With r²SCAN+rVV10, we obtain for amorphous As14Te86 (remark: a learned potential made the glass) a harmonic heat capacity (100 K) of 0.174 J/(g K), a harmonic heat capacity (150 K) of 0.191 J/(g K), a harmonic heat capacity (200 K) of 0.198 J/(g K), a harmonic heat capacity (250 K) of 0.201 J/(g K), a harmonic heat capacity (300 K) of 0.203 J/(g K) and a harmonic heat capacity (400 K) of 0.205 J/(g K). With r²SCAN+rVV10, we obtain for amorphous Zr53Ba47 oxynitride with 30% N (remark: a learned potential made the glass) a harmonic heat capacity (500 K) of 0.401 J/(g K) and a harmonic heat capacity (600 K) of 0.411 J/(g K). Calculations on amorphous Cu70Zr18Si12 (at.%) with r²SCAN (remark: a learned potential made the glass) yield a harmonic heat capacity (100 K) of 0.241 J/(g K), a harmonic heat capacity (150 K) of 0.305 J/(g K), a harmonic heat capacity (200 K) of 0.336 J/(g K), a harmonic heat capacity (250 K) of 0.353 J/(g K), a harmonic heat capacity (300 K) of 0.363 J/(g K) and a harmonic heat capacity (400 K) of 0.374 J/(g K). With r²SCAN, we obtain for amorphous W58Co27Ta15 (remark: a learned potential made the glass) a harmonic heat capacity (500 K) of 0.164 J/(g K) and a harmonic heat capacity (600 K) of 0.165 J/(g K). With r²SCAN+rVV10, we obtain for amorphous Ta2O5–Lu2O3 (93 mol% Ta2O5, 7 mol% Lu2O3) (remark: a learned potential made the glass) a harmonic heat capacity (500 K) of 0.343 J/(g K) and a harmonic heat capacity (600 K) of 0.356 J/(g K). Calculations on amorphous ZnO-SnO2-In2O3 (molar ratio 74.5:19.1:6.4) with r²SCAN+rVV10 (remark: a learned potential made the glass) yield a harmonic heat capacity (100 K) of 0.205 J/(g K), a harmonic heat capacity (150 K) of 0.293 J/(g K), a harmonic heat capacity (200 K) of 0.359 J/(g K), a harmonic heat capacity (250 K) of 0.407 J/(g K), a harmonic heat capacity (300 K) of 0.441 J/(g K) and a harmonic heat capacity (400 K) of 0.483 J/(g K). With r²SCAN+rVV10, we obtain for amorphous O60Y40 (remark: a learned potential made the glass) a harmonic heat capacity (500 K) of 0.509 J/(g K) and a harmonic heat capacity (600 K) of 0.522 J/(g K). With r²SCAN+rVV10, we obtain for amorphous Ge28Si10As10Se52 (at.%) (remark: a learned potential made the glass) a harmonic heat capacity (100 K) of 0.225 J/(g K), a harmonic heat capacity (150 K) of 0.274 J/(g K), a harmonic heat capacity (200 K) of 0.300 J/(g K), a harmonic heat capacity (250 K) of 0.315 J/(g K), a harmonic heat capacity (300 K) of 0.324 J/(g K) and a harmonic heat capacity (400 K) of 0.334 J/(g K). With r²SCAN, we obtain for amorphous Fe81Co9B10 (at.%) (remark: a learned potential made the glass) a harmonic heat capacity (100 K) of 0.234 J/(g K), a harmonic heat capacity (150 K) of 0.327 J/(g K), a harmonic heat capacity (200 K) of 0.378 J/(g K), a harmonic heat capacity (250 K) of 0.408 J/(g K), a harmonic heat capacity (300 K) of 0.427 J/(g K) and a harmonic heat capacity (400 K) of 0.448 J/(g K). Calculations on amorphous Ga2O3–SiO2–WO3–In2O3 (28 mol% Ga2O3, 40 mol% SiO2, 26.7 mol% WO3, 5.3 mol% In2O3) with r²SCAN+rVV10 (remark: a learned potential made the glass; the cells have voids) yield a harmonic heat capacity (100 K) of 0.191 J/(g K), a harmonic heat capacity (150 K) of 0.278 J/(g K), a harmonic heat capacity (200 K) of 0.346 J/(g K), a harmonic heat capacity (250 K) of 0.400 J/(g K), a harmonic heat capacity (300 K) of 0.443 J/(g K) and a harmonic heat capacity (400 K) of 0.504 J/(g K). Calculations on amorphous Sb47Te24Se29 (at.%) with r²SCAN+rVV10 (remark: a learned potential made the glass) yield a harmonic heat capacity (100 K) of 0.183 J/(g K), a harmonic heat capacity (150 K) of 0.204 J/(g K), a harmonic heat capacity (200 K) of 0.212 J/(g K), a harmonic heat capacity (250 K) of 0.217 J/(g K), a harmonic heat capacity (300 K) of 0.219 J/(g K) and a harmonic heat capacity (400 K) of 0.222 J/(g K). With r²SCAN+rVV10, we obtain for amorphous Ge6Sb40Te54 (at.%) (remark: a learned potential made the glass) a harmonic heat capacity (500 K) of 0.203 J/(g K) and a harmonic heat capacity (600 K) of 0.203 J/(g K). With r²SCAN, we obtain for amorphous W52Ta26Si15P7 (at.%) (remark: a learned potential made the glass) a harmonic heat capacity (500 K) of 0.162 J/(g K) and a harmonic heat capacity (600 K) of 0.164 J/(g K). With r²SCAN+rVV10, we obtain for amorphous Si0.92B0.08O0.62N0.89 (remark: a learned potential made the glass) a harmonic heat capacity (500 K) of 0.976 J/(g K) and a harmonic heat capacity (600 K) of 1.05 J/(g K). Calculations on amorphous In7Te24Se69 (at.%) with r²SCAN+rVV10 (remark: a learned potential made the glass) yield a harmonic heat capacity (100 K) of 0.206 J/(g K), a harmonic heat capacity (150 K) of 0.235 J/(g K), a harmonic heat capacity (200 K) of 0.248 J/(g K), a harmonic heat capacity (250 K) of 0.255 J/(g K), a harmonic heat capacity (300 K) of 0.258 J/(g K) and a harmonic heat capacity (400 K) of 0.262 J/(g K). With r²SCAN+rVV10, we obtain for amorphous HfO2–TiO2 (52 mol% HfO2, 48 mol% TiO2) (remark: a learned potential made the glass) a harmonic heat capacity (500 K) of 0.448 J/(g K) and a harmonic heat capacity (600 K) of 0.464 J/(g K). With r²SCAN+rVV10, we obtain for amorphous Ta2O5–TiO2 (42.9 mol% Ta2O5, 57.1 mol% TiO2) (remark: a learned potential made the glass) a harmonic heat capacity (100 K) of 0.147 J/(g K), a harmonic heat capacity (150 K) of 0.224 J/(g K), a harmonic heat capacity (200 K) of 0.285 J/(g K), a harmonic heat capacity (250 K) of 0.331 J/(g K), a harmonic heat capacity (300 K) of 0.366 J/(g K) and a harmonic heat capacity (400 K) of 0.411 J/(g K). With r²SCAN+rVV10, we obtain for amorphous C89Si11 (3.146 g/cm3) (remark: a learned potential made the glass) a harmonic heat capacity (100 K) of 0.0881 J/(g K), a harmonic heat capacity (150 K) of 0.214 J/(g K), a harmonic heat capacity (200 K) of 0.366 J/(g K), a harmonic heat capacity (250 K) of 0.527 J/(g K), a harmonic heat capacity (300 K) of 0.683 J/(g K) and a harmonic heat capacity (400 K) of 0.952 J/(g K). With r²SCAN+rVV10, we obtain for amorphous Y47Al31Hf22 oxide (remark: a learned potential made the glass) a harmonic heat capacity (500 K) of 0.501 J/(g K) and a harmonic heat capacity (600 K) of 0.519 J/(g K). With r²SCAN+rVV10, we obtain for amorphous Ge5Se95 (at.%) (remark: a learned potential made the glass) a harmonic heat capacity (500 K) of 0.312 J/(g K) and a harmonic heat capacity (600 K) of 0.313 J/(g K). With r²SCAN, we obtain for amorphous W70C30 (remark: a learned potential made the glass) a harmonic heat capacity (500 K) of 0.175 J/(g K) and a harmonic heat capacity (600 K) of 0.179 J/(g K). With r²SCAN+rVV10, we obtain for amorphous Sb37Ge6Te57 (remark: a learned potential made the glass) a harmonic heat capacity (100 K) of 0.172 J/(g K), a harmonic heat capacity (150 K) of 0.188 J/(g K), a harmonic heat capacity (200 K) of 0.195 J/(g K), a harmonic heat capacity (250 K) of 0.198 J/(g K), a harmonic heat capacity (300 K) of 0.200 J/(g K) and a harmonic heat capacity (400 K) of 0.202 J/(g K). With r²SCAN+rVV10, we obtain for amorphous La2O3–Y2O3–Al2O3 (73 mol% La2O3, 18 mol% Y2O3, 9 mol% Al2O3) (remark: a learned potential made the glass) a harmonic heat capacity (100 K) of 0.182 J/(g K), a harmonic heat capacity (150 K) of 0.257 J/(g K), a harmonic heat capacity (200 K) of 0.307 J/(g K), a harmonic heat capacity (250 K) of 0.340 J/(g K), a harmonic heat capacity (300 K) of 0.363 J/(g K) and a harmonic heat capacity (400 K) of 0.390 J/(g K). Calculations on amorphous Ge31Si27B23P19 oxide with r²SCAN+rVV10 (remark: a learned potential made the glass; the cells have voids) yield a harmonic heat capacity (500 K) of 0.831 J/(g K) and a harmonic heat capacity (600 K) of 0.885 J/(g K). With r²SCAN+rVV10, we obtain for amorphous Al2O3–SiO2–SrO (63.9 mol% Al2O3, 27.9 mol% SiO2, 8.2 mol% SrO) (remark: a learned potential made the glass) a harmonic heat capacity (500 K) of 0.952 J/(g K) and a harmonic heat capacity (600 K) of 1.00 J/(g K). Calculations on amorphous Al45Sr33Hf22 oxide with r²SCAN+rVV10 (remark: a learned potential made the glass) yield a harmonic heat capacity (500 K) of 0.516 J/(g K) and a harmonic heat capacity (600 K) of 0.536 J/(g K). With r²SCAN+rVV10, we obtain for an amorphous solid of 69.4% SiO2, 10.8% B2O3, 3.1% BaO, 10.4% Na2O, 6.3% K2O by moles (remark: a learned potential made the glass) a harmonic heat capacity (100 K) of 0.326 J/(g K), a harmonic heat capacity (150 K) of 0.468 J/(g K), a harmonic heat capacity (200 K) of 0.581 J/(g K), a harmonic heat capacity (250 K) of 0.675 J/(g K), a harmonic heat capacity (300 K) of 0.753 J/(g K) and a harmonic heat capacity (400 K) of 0.872 J/(g K). With r²SCAN+rVV10, we obtain for amorphous Al0.48Hf0.42Si0.05Zr0.05O1.01N0.5 (remark: a learned potential made the glass) a harmonic heat capacity (500 K) of 0.460 J/(g K) and a harmonic heat capacity (600 K) of 0.481 J/(g K). With r²SCAN, we obtain for amorphous W68Y20Al12 (at.%) (remark: a learned potential made the glass; the alloy has partly unmixed) a harmonic heat capacity (100 K) of 0.119 J/(g K), a harmonic heat capacity (150 K) of 0.142 J/(g K), a harmonic heat capacity (200 K) of 0.153 J/(g K), a harmonic heat capacity (250 K) of 0.159 J/(g K), a harmonic heat capacity (300 K) of 0.163 J/(g K) and a harmonic heat capacity (400 K) of 0.166 J/(g K). With r²SCAN+rVV10, we obtain for amorphous 71In2O3·29ZnO (remark: a learned potential made the glass) a harmonic heat capacity (100 K) of 0.172 J/(g K), a harmonic heat capacity (150 K) of 0.248 J/(g K), a harmonic heat capacity (200 K) of 0.305 J/(g K), a harmonic heat capacity (250 K) of 0.346 J/(g K), a harmonic heat capacity (300 K) of 0.374 J/(g K) and a harmonic heat capacity (400 K) of 0.409 J/(g K). With r²SCAN+rVV10, we obtain for amorphous Hf74Si26 oxynitride with 43% N (remark: a learned potential made the glass) a harmonic heat capacity (500 K) of 0.346 J/(g K) and a harmonic heat capacity (600 K) of 0.361 J/(g K). Calculations on amorphous As10Sb21Se69 (at.%) with r²SCAN+rVV10 (remark: a learned potential made the glass) yield a harmonic heat capacity (100 K) of 0.213 J/(g K), a harmonic heat capacity (150 K) of 0.246 J/(g K), a harmonic heat capacity (200 K) of 0.261 J/(g K), a harmonic heat capacity (250 K) of 0.269 J/(g K), a harmonic heat capacity (300 K) of 0.274 J/(g K) and a harmonic heat capacity (400 K) of 0.278 J/(g K).